Computed values

polar o-phase (Pca21) HfO2 (001) film with 8 layers of metal ions and vacuum on both sides, polar along c, 2 O removed from each face per 26 Å² cell and 2 F added per O removed, polarity labels refer to the as-cut slab by r2SCAN+rVV10 (remark: not checked against measurements; the film left that phase as it relaxed, and what it became depends on the search) => average net cation charge from Bader analysis in cation layer 7, counted from the face with positive bound charge 2.65 e, average net cation charge from Bader analysis in cation layer 8, counted from the face with positive bound charge 2.75 e
a free-standing (110) film of 8 cation layers cut from polar orthorhombic (Pca21) ZrO2, polar axis c, with 3 × (O replaced by NH) on each face per 37 Å² cell by r2SCAN+rVV10 (remark: not checked against measurements; sensitive to the arrangement of H) => average Bader charge per cation in cation layer 7 from the higher-E_vac surface 2.60 e, average Bader charge per cation in cation layer 8 from the higher-E_vac surface 2.53 e
polar o-phase (Pca21) Hf0.5Zr0.5O2 (011) film with 8 layers of metal ions and vacuum on both sides, [001] polar axis, alternating Hf/Zr cation planes, OH⁻ adsorption on the positive face and H⁺ adsorption on the negative face, 1 of each per 75 Å² (1×2) cell by r2SCAN+rVV10 (remark: not checked against measurements) => average net cation charge from Bader analysis in cation layer 7, counted from the face with positive bound charge 2.65 e, average net cation charge from Bader analysis in cation layer 8, counted from the face with positive bound charge 2.61 e